Compound  Symmetry  Method  Result
Na₂SrZnSb₂  Pmc2₁  r2SCAN+rVV10  shear modulus of elasticity 18.6 GPa; Young modulus 47.3 GPa; Poisson's coefficient ν 0.27; density ρ 4.45 g/cm³; B 34.2 GPa; universal elastic anisotropy index 0.41
Ni3PtO6  P21/c  r2SCAN+U  nearest-neighbour bond length d(Ni–O) 1.87 Å; nearest-neighbour bond length d(Pt–O) 1.96 Å
RbTlSe2  I4/mcm  r2SCAN+rVV10 shifted to the HSE06 gap  n_⊥c (λ = 589 nm) 3.01; real part of the refractive index for E ∥ c at 589 nm 3.28
Sc₅ZrZn₄  P4/mmm  DFT (r2SCAN)  density of states at the Fermi level 0.86 per eV per atom
Rb₃Tm₂BiTe₆  C2/m  r2SCAN+rVV10  splitting of the top two valence bands 0.00 eV
MgSeO3  Pnma  DFT (r2SCAN)  average atomic basin volume of magnesium from Bader analysis 4.9 Å^3; average atomic basin volume of selenium from Bader analysis 11.9 Å^3; average atomic basin volume of oxygen from Bader analysis 13.4 Å^3
BaGaSbS₄  P2₁/m  r2SCAN+rVV10  electron effective mass m_n* (density of states) 4.2 m₀; effective density of states in the conduction band at 300 K 2.1e+20 cm^-3; energy offset of the second conduction band from the first 0.15 eV; effective mass of holes 1.5 m₀; density-of-states mass m_d* for holes 2.3 m₀; hole effective density of states (Nv) at 300 K 9e+19 cm^-3
MgNi₄B₄  P4₂/n  DFT (r2SCAN)  Ni 3d partial density of states at the Fermi level per eV per Ni atom 0.59; B 2p partial density of states at the Fermi level per eV per B atom 0.37
La₂AsS  R-3m  r2SCAN+rVV10  average atomic basin volume of lanthanum from Bader analysis 22.8 Å^3; average atomic basin volume of arsenic from Bader analysis 34.1 Å^3; average atomic basin volume of sulfur from Bader analysis 29.6 Å^3
SrMg₂GaSi  I4mm  DFT (r2SCAN)  nearest-neighbour bond length d(Ga–Si) 2.47 Å; nearest-neighbour bond length d(Mg–Si) 2.77 Å; nearest-neighbour bond length d(Sr–Si) 3.39 Å
LaY₂Ni₄Al₂  C2/m  DFT (r2SCAN)  unscreened plasma frequency 3.12 eV; v_F,rms 3.19 ×10⁵ m/s; interconnect figure of merit ρλ 18.4 ×10⁻¹⁶ Ω m²; minimum unscreened plasma frequency 2.27 eV; max. plasma freq. 4.07 eV; resistivity scaling figure of merit ρλ for the best axis 12.5 ×10⁻¹⁶ Ω m²
Ta₂PtSe₄S₂  C2/m  r2SCAN+rVV10  interband part of Im ε(ω) at a photon energy of 3 eV 8.8; interband part of Im ε(ω) at a photon energy of 5 eV 11